Simulation summary

In2NP (P3m1) by PET-OMAD-S (machine-learned potential) => formation energy 0.0 eV per atom
monoclinic Ta<sub>3</sub>VS<sub>10</sub> (Pm) by PBEsol => formation energy -0.6 eV per atom
BaSrHf2O6 (P4/mmm) by PBE => formation energy -3.4 eV per atom
hexagonal Mg<sub>14</sub>AlSb (P-6m2) by SCAN (remark: doubtful: it includes the strain energy of another functional's geometry) => formation energy 0.0 eV per atom
trigonal Ge<sub>3</sub>Si (P3m1) by PET-OMat-S (machine-learned potential) => formation energy 0.0 eV per atom
monoclinic Y<sub>2</sub>TaAsO<sub>8</sub> (Cm) by MACE-MPA-0 (machine-learned potential) => formation energy -2.8 eV per atom
monoclinic ScGaN<sub>2</sub> (C2/m) by LDA (remark: doubtful: it includes the strain energy of another functional's geometry) => formation energy -1.5 eV per atom
GdYO3 (P3m1) by MACE-MPA-0+D3(BJ) (machine-learned potential) => formation energy -3.7 eV per atom
HfZr2TiSi8 (Cm) by SevenNet-0 (machine-learned potential) => formation energy -0.6 eV per atom
tetragonal BaCaNb<sub>2</sub>O<sub>6</sub> (P4mm) by MACE-MPA-0 (machine-learned potential) => formation energy -2.9 eV per atom
KLaSn2O6 (P4/mmm) by PBE => formation energy -2.1 eV per atom
trigonal BiNb<sub>2</sub>PS<sub>4</sub> (P-3m1) by PBE => formation energy -0.7 eV per atom
TbFe6Al6 (Immm) by PBE => formation energy -0.4 eV per atom
Ta2Nb4C3 (Cm) by LDA => formation energy -0.6 eV per atom
rhombohedral V<sub>2</sub>Zr<sub>2</sub>C<sub>3</sub>N (R-3m) by PET-MAD-S 1.6 (machine-learned potential) => formation energy -0.9 eV per atom
tetragonal SrCaVO<sub>4</sub> (I4mm) by PBE (remark: doubtful: it includes the strain energy of another functional's geometry) => formation energy -2.9 eV per atom
trigonal CdMgSSe (P3m1) by PET-OMAD-S+D3(BJ) (machine-learned potential) => formation energy -1.0 eV per atom
LaNbO4 (P-4m2) by SevenNet-0 (machine-learned potential) => formation energy -2.8 eV per atom
NbTa2ReS8 (P3m1) by rev-vdW-DF2 => formation energy -1.0 eV per atom
orthorhombic Ta<sub>3</sub>Hf<sub>4</sub>VSi<sub>8</sub> (Pmm2) by r²SCAN+D3(BJ) => formation energy -0.4 eV per atom
rhombohedral BaPbF<sub>2</sub>Cl<sub>2</sub> (R-3m) by RPBE => formation energy -2.4 eV per atom
orthorhombic HfGeO<sub>4</sub> (Cmmm) by PBE => formation energy -2.5 eV per atom
tetragonal RbWAs<sub>2</sub>F (P4/mmm) by PET-MAD-S 1.6 (machine-learned potential) => formation energy -0.6 eV per atom
tetragonal Cs<sub>2</sub>CuCl<sub>4</sub> (I4/mmm) by PBE (remark: doubtful: it includes the strain energy of another functional's geometry) => formation energy -1.4 eV per atom